DFT results

Q: What does HSE06 hybrid DFT give for FePd$_3$Au (No. 63)?
A: The computed band gap is 0.00 eV.

Q: What does HISS give for MnFeCo$_2$Ni$_6$ (No. 11)?
A: The computed band gap is 0.00 eV.

Task: estimate the HSE12s result for Pd$_4$Cd$_3$Al (No. 139).
Answer: computed band gap 0.00 eV

Task: estimate the HSEsol result for CaMg$_5$As$_4$ (No. 164) (+2% biaxial strain in the (0001) plane, other dimensions held).
Answer: computed band gap 1.46 eV

Task: estimate the HSE06+D3(BJ) result for C$_{26}$H$_{10}$F$_4$S$_4$ (No. 14) (at 1.5 GPa).
Answer: computed band gap 2.62 eV

Task: estimate the DFT (PBEsol) result for Ti$_3$CrCN (No. 38) (spins parallel).
Answer: computed band gap 0.00 eV

Task: estimate the MS-PBEl result for triuranium silicide (U$_3$Si) (No. 139) (started as C2/m).
Answer: computed band gap 0.00 eV
Experiment gives U3Si (I4/mcm) a band gap of 0 eV (metallic, no gap).

Task: estimate the HSE06 hybrid DFT result for V$_3$Co$_2$ (No. 15).
Answer: computed band gap 0.00 eV